Q: What does PBE0-D3(BJ)//ωB97X-D3(BJ) give for Cl⁻ production by DEA to gas-phase TiCl3(NH3) with TiCl2(NH3) as the neutral fragment (remark: not checked against measurements)?
A: The thermodynamic threshold (T = 0 K) is 0.92 eV.

Task: estimate the ωB97M-V//ωB97X-D3(BJ) result for the gas-phase dissociative ionization e⁻ + Ta(NEt2) → Ta⁺ + NEt2 + 2 e⁻ (remark: not checked against measurements; an atom's spin-orbit lowering may be too small).
Answer: thermodynamic threshold (T = 0 K) 11.07 eV

Task: estimate the PBE0-D3(BJ)//ωB97X-D3(BJ) result for the gas-phase dissociative electron attachment e⁻ + Hf(OH)2 → Hf(OH) + OH⁻ (remark: not checked against measurements).
Answer: thermodynamic threshold (T = 0 K) 3.88 eV

Task: estimate the B2GP-PLYP-D3(BJ)//ωB97X-D3(BJ) result for the gas-phase dissociative ionization e⁻ + Sn(O)Me → SnMe + O⁺ + 2 e⁻ (remark: not checked against measurements).
Answer: thermodynamic threshold (T = 0 K) 17.14 eV

Q: What does ωB97M-V//ωB97X-D3(BJ) give for the O⁻ + ReO⁺ ion-pair channel of gas-phase ReO2 under electron impact (remark: not checked against measurements; a ground state's spin is unsure)?
A: The thermodynamic threshold (T = 0 K) is 13.69 eV.

Q: What does PBE0-D3(BJ)//ωB97X-D3(BJ) give for F⁻ production by DEA to gas-phase TiF(NH3) with Ti(NH3) as the neutral fragment (remark: not checked against measurements; a ground state's spin is unsure)?
A: The thermodynamic threshold (T = 0 K) is 3.02 eV.

Q: What does PBE0-D3(BJ)//ωB97X-D3(BJ) give for the gas-phase dissociative electron attachment e⁻ + SnClBr → SnBr + Cl⁻ (remark: not checked against measurements)?
A: The thermodynamic threshold (T = 0 K) is 0.36 eV.

Q: What does B2GP-PLYP-D3(BJ)//ωB97X-D3(BJ) give for the gas-phase ion-pair formation e⁻ + TeCl(SH) → Te(SH)⁺ + Cl⁻ + e⁻ (remark: not checked against measurements; a ground state's spin is unsure)?
A: The thermodynamic threshold (T = 0 K) is 7.48 eV.